## Ba2CaRuSe6 [I4/m]
r²SCAN results
formation energy from the elements: -1.32 eV per atom